crystal & symmetry & system & method & remark & result \\
\hline
monoclinic rubidium gallium tin oxide (RbGaSnO4) & P2_1/m & temperature: 300 & Boltzmann equation in PET-MAD, on a structure that the potential relaxed and DFT didn't & - & fractional contribution of the wave-like channel to κph at T = 300 K from the BTE using a machine-learning potential (MLP) 10 %; relative contribution of four-phonon processes to the scattering of heat-carrying modes at 300 K, from the Boltzmann transport equation with a machine-learned potential 5 %; MFP below which phonons contribute 50% of κ_lat at 300 K (ML potential, BTE) 9.1 nm \\
trigonal intermetallic LiNi2Ga3 & P-3m1 & - & r²SCAN & - & mean linear thermal expansion coefficient at 300 K within the full quasi-harmonic approximation (r2SCAN) 21.8 ppm/K; fraction of the positive thermal expansion cancelled by negative-Grüneisen phonons at 300 K (r2SCAN) 0.0 % \\
orthorhombic ordered Na0.25Li0.75I & Pmn2_1 & - & r²SCAN+rVV10 & - & ρ 3.33 g/cc; cohesive energy 2.84 eV atom⁻¹ \\
Ca8CoCu7Sn8 & P3m1 & - & r²SCAN & the magnetic order is undecided & maximum local magnetic moment 1.80 Bohr magnetons; magnetization 0.00 T; spin polarization ratio at the Fermi energy (absolute value) 0.0 %; energy advantage of parallel spin alignment over the best alternative arrangement -1 meV per magnetic atom \\
tetragonal molybdenum nickel aluminum boride (Mo4Ni3Al5B4) & I-4m2 & - & r²SCAN & - & formation energy from the elements -0.53 eV atom⁻¹ \\
orthorhombic RbSeO2F & Ama2 & - & GW (G₀W₀@r²SCAN) & - & calculated energy gap 6.98 eV \\
monoclinic intermetallic LiLaSn2 & P2_1/m & - & r²SCAN & - & ρ 6.27 g/cc; cohesive energy 3.72 eV atom⁻¹; Fermi-level density of states 0.218 per eV per atom \\
tetragonal lanthanum rhodium silicide (LaRhSi) & P4/nmm & - & r²SCAN & - & formation energy from the elements -1.00 eV atom⁻¹ \\
tetragonal Ru2ThB2C & I4/mmm & - & r²SCAN & - & ρ 10.09 g/cc; decomposition energy ΔEd (compound minus competing phases) 101 meV per atom; cohesive energy 6.86 eV atom⁻¹; Fermi-level density of states 0.69 per eV per atom \\
tetragonal Sn2PbSeS2 & I4/mmm & - & r²SCAN+rVV10 & - & volume 25.9 A^3/atom \\
CaZnSi & P63/mmc & - & PBEsol with the coupling to phonons & - & Sommerfeld constant γ 1.73 mJ/(mol K²) \\
Sc2Pt3In & P-3m1 & - & r²SCAN, for the best-conducting or the mean polarisation & above a zero of ε1 at 2.56 eV that is too damped to count & lowest plasmon excitation energy (polarization-averaged or polarized along the best-conducting direction) 12.70 eV \\